Calculated properties

With PET-OMat-S+D3(BJ) (machine-learned potential), we obtain for tetragonal Cd5S2SeTe2 [I-4m2] (remark: without LO-TO splitting) a highest phonon wavenumber at q = 0 (without LO–TO splitting) of 260 cm⁻¹. With GGA-PBEsol, we obtain for rhombohedral Hf2NbC2 [R-3m] (remark: without LO-TO splitting) a highest phonon wavenumber at q = 0 (without LO–TO splitting) of 621 cm⁻¹. Calculations on tetragonal Al2GeSe [I-42d] with LDA (remark: without LO-TO splitting) yield a highest phonon wavenumber at q = 0 (without LO–TO splitting) of 393 cm⁻¹. With SevenNet-0 (machine-learned potential), we obtain for hexagonal Sr2Cu2SiGe [P-6m2] (remark: without LO-TO splitting) a highest phonon wavenumber at q = 0 (without LO–TO splitting) of 261 cm⁻¹. With r²SCAN, we obtain for cubic ScCo4Zn [F-43m] (uniaxially strained by +4.5% along [111], zero transverse strain) (remark: without LO-TO splitting) a highest phonon wavenumber at q = 0 (without LO–TO splitting) of 330 cm⁻¹. Calculations on tetragonal Mo5PtAl2 [P-4m2] with EAM (force field) (remark: without LO-TO splitting) yield a highest phonon wavenumber at q = 0 (without LO–TO splitting) of 320 cm⁻¹. Calculations on cubic HfTaF6 [Fm-3m] with MACE-MPA-0 (machine-learned potential) (remark: without LO-TO splitting) yield a highest phonon wavenumber at q = 0 (without LO–TO splitting) of 446 cm⁻¹. Calculations on tetragonal Rb2AsF5 [I4mm] with LDA (remark: without LO-TO splitting) yield a highest phonon wavenumber at q = 0 (without LO–TO splitting) of 606 cm⁻¹.